* In4AuIr (space group P4/mmm): r2SCAN mean atomic volume 22 Å3/atom
* ZnMg2O3 (space group Immm): r2SCAN mean atomic volume 9 Å3/atom
* V3GaO9 (space group C2/m): r²SCAN+U mean atomic volume 12 Å3/atom
* Zr3Ca4O10 (space group Pbca): HSE06 mean atomic volume 13 Å3/atom